| Compound | Symmetry | Case | Theory | Remark | Result |
|---|---|---|---|---|---|
| Na3Ag3Zn2NiO6 | P31m | - | vdW-DF2 | - | spin polarisation in the vicinity of the Fermi level -41.29 %; largest single-site spin moment (m_max) 1.718 Bohr magnetons |
| monoclinic VSn2S3Te2Se | Cm | - | DFT (LDA) | - | spin polarisation in the vicinity of the Fermi level 47.60 %; largest single-site spin moment (m_max) 1.003 Bohr magnetons |
| rhombohedral FrCrF6 | R-3m | spins ferromagnetic | DFT (r2SCAN) | - | spin polarisation in the vicinity of the Fermi level 100 %; largest single-site spin moment (m_max) 1.146 Bohr magnetons |
| orthorhombic Ag4Co | Ibam | - | DFT (PBEsol) | - | spin polarisation in the vicinity of the Fermi level -56.95 % |
| hexagonal La3VSb5 | P63/mcm | - | DFT (PBEsol) | - | spin polarisation in the vicinity of the Fermi level 37.78 %; largest single-site spin moment (m_max) 1.333 Bohr magnetons |
| hexagonal Mn6NiBi2 | P-62m | -1% biaxial strain in the (10-10) plane | rev-vdW-DF2 | doubtful | spin polarisation in the vicinity of the Fermi level 27.94 % |
| Ru2Co3Rh | Pmm2 | - | DFT (r2SCAN) | doubtful: two programs disagree under PBEsol | spin polarisation in the vicinity of the Fermi level -32.93 % |
| tetragonal Y2Ni3MnGe4 | P-4m2 | -2.4% biaxial strain in the (001) plane | DFT (PBEsol) | doubtful | spin polarisation in the vicinity of the Fermi level 5.98 %; total energy per atom referenced to zero strain 9.108 meV atom⁻¹ |